Simulation summary

Crystal, Symmetry, System, Functional, Remark, Result
Rb2CdF2Cl2, I4/mmm, "(100) surface, 6.9 Å film", r2SCAN, -, E_vac − E_CBM 1.9 eV
Fe2HfF8, I-42m, -, HISS, -, net spin moment 0.7 μB per atom
Cr2B (chromium boride), No. 140, "antimony on the chromium site (Sb_{Cr}), site fraction 1/16", PBEsol, -, substitutional energy 3.1 eV
Ag5Al2 intermetallic, No. 139, "(110) slab, 8.7 Å thick", r2SCAN, doubtful, work function φ 4.3 eV